Calculated properties

When TiTa$_{2}$C$_{3}$ (titanium tantalum carbide) (C2/m) is calculated with r2SCAN+SOC, the electronic density of states near the Fermi level (within about 0.4 eV) is 0.291 states/eV per atom.

When ScInAl$_{2}$N$_{4}$ (scandium indium aluminum nitride) (P2/m) is calculated with PBEsol, the Debye temperature (elastic) is 790.3 K.